Simulation summary

| Crystal | Method | Remark | Result |
|---|---|---|---|
| TiSi2(001) [Fddd]/monoclinic Ta2O5(100) | r2SCAN+rVV10 with HSE06 band edges | this method failed a lab check: a barrier's change between two metals on one substrate | barrier height Φ_Bn 0.71 eV; barrier height Φ_Bp 3.97 eV |
| BaSi/Si(111) interface, with segregated S | r2SCAN with HSE06 band edges | this method failed its lab check | barrier height Φ_Bn 0.64 eV; barrier height Φ_Bp 0.48 eV |
| NiBi2 on AlN(0001) | r2SCAN with HSE06 band edges | this method failed its lab check | barrier height Φ_Bn 2.08 eV; barrier height Φ_Bp 3.52 eV |
| BaO-terminated BaSnO3(001)/NiAl(110) interface | r2SCAN+rVV10 with HSE06 band edges | - | barrier height Φ_Bn -0.19 eV |
| single-layer WSe2/PtTe2 | r2SCAN+rVV10 with HSE06 band edges | this method failed a lab check: a barrier's change between two contacts, against spectra | barrier height Φ_Bn 0.878 eV; barrier height Φ_Bp 0.871 eV |
| hexagonal NbGe2(10-10)/cubic InP(110) | r2SCAN+rVV10 with HSE06 band edges | this method failed a lab check: a barrier's change between two metals on one substrate | barrier height Φ_Bn 0.41 eV; barrier height Φ_Bp 0.97 eV |
| cubic PrHg(100)/tetragonal ZnIn2Se4(100) | r2SCAN+rVV10 with HSE06 band edges | this method failed a lab check: a barrier's change between two metals on one substrate; 4f levels left out | barrier height Φ_Bn 0.08 eV; barrier height Φ_Bp 1.73 eV |
| Sc3RuC4 on Ge(111) | r2SCAN with HSE06 band edges | this method failed its lab check | barrier height Φ_Bn 0.54 eV; barrier height Φ_Bp 0.11 eV |
| cubic PdCu3(110)/orthorhombic Ca2SiO4(010) | r2SCAN+rVV10 with HSE06 band edges | this method failed a lab check: a barrier's change between two metals on one substrate | barrier height Φ_Bn 2.07 eV; barrier height Φ_Bp 3.86 eV |
| PtSn/4H-SiC(000-1) interface | r2SCAN with HSE06 band edges | this method failed its lab check | barrier height Φ_Bn 1.12 eV; barrier height Φ_Bp 2.01 eV |
| orthorhombic Cr3C2(001)/monoclinic Al2O3(100) | r2SCAN+rVV10 with HSE06 band edges | this method failed a lab check: a barrier's change between two metals on one substrate | barrier height Φ_Bn 2.14 eV; barrier height Φ_Bp 4.50 eV |
| Al/CdZnTe2(001) interface | r2SCAN with HSE06 band edges | this method failed a lab check: a barrier's change between two contacts on one III–V crystal; this method failed a lab check: a barrier's change between two nitrides or other such compounds on Si or Ge | barrier height Φ_Bn 0.83 eV; barrier height Φ_Bp 0.65 eV |
| hexagonal TaSi2(10-11)/tetragonal Ga2Te5(100) | r2SCAN+rVV10 with HSE06 band edges | this method failed a lab check: a barrier's change between two metals on one substrate | barrier height Φ_Bn 0.90 eV; barrier height Φ_Bp 0.59 eV |
| NbIr/CdZnTe2(001) interface | r2SCAN with HSE06 band edges | this method failed its lab check | barrier height Φ_Bn 0.83 eV; barrier height Φ_Bp 0.65 eV |
| hexagonal YB2(11-20)/monoclinic La2Si2O7(011) | r2SCAN+rVV10 with HSE06 band edges | this method failed a lab check: a barrier's change between two metals on one substrate | barrier height Φ_Bn 2.98 eV; barrier height Φ_Bp 3.97 eV |
| trigonal Ta2C(0001)/orthorhombic YBO3(100) | r2SCAN+rVV10 with HSE06 band edges | this method failed a lab check: a barrier's change between two metals on one substrate | barrier height Φ_Bn 2.29 eV; barrier height Φ_Bp 4.82 eV |
| cubic VN(100)/cubic Na2Se(111) | r2SCAN+rVV10 with HSE06 band edges | this method failed a lab check: a barrier's change between two metals on one substrate | barrier height Φ_Bn 1.36 eV; barrier height Φ_Bp 1.59 eV |
| Er/BeTe(001) interface | r2SCAN with HSE06 band edges | this method failed a lab check: a barrier's change between two contacts on one III–V crystal; this method failed a lab check: a barrier's change between two nitrides or other such compounds on Si or Ge; 4f levels left out | barrier height Φ_Bn 1.28 eV; barrier height Φ_Bp 1.13 eV |
| MgO(110)/Ta(110) interface | r2SCAN+rVV10 with HSE06 band edges | - | barrier height Φ_Bn 2.39 eV |
| Pmmn Cu3Al(100) on P63mc BeO(10-10) | r2SCAN+rVV10 with HSE06 band edges | this method failed a lab check: a barrier's change between two metals on one substrate | barrier height Φ_Bn 4.93 eV; barrier height Φ_Bp 4.66 eV |
| Im-3m Nb(110) on C2/c Y2SiO5(20-1) | r2SCAN+rVV10 with HSE06 band edges | this method failed a lab check: a barrier's change between two metals on one substrate | barrier height Φ_Bn 2.02 eV; barrier height Φ_Bp 4.54 eV |
| hexagonal Ti2GaN(10-11)/cubic CaTe(100) | r2SCAN+rVV10 with HSE06 band edges | this method failed a lab check: a barrier's change between two metals on one substrate | barrier height Φ_Bn 0.44 eV; barrier height Φ_Bp 1.58 eV |
| cubic PrMg2(111)/cubic HfO2(111) | r2SCAN+rVV10 with HSE06 band edges | this method failed a lab check: a barrier's change between two metals on one substrate; 4f levels left out | barrier height Φ_Bn 0.98 eV; barrier height Φ_Bp 4.45 eV |
| I41/amd YSi2(001) on P42/mnm FeF2(001) | r2SCAN+rVV10 with HSE06 band edges | this method failed a lab check: a barrier's change between two metals on one substrate | barrier height Φ_Bn 2.08 eV; barrier height Φ_Bp 1.63 eV |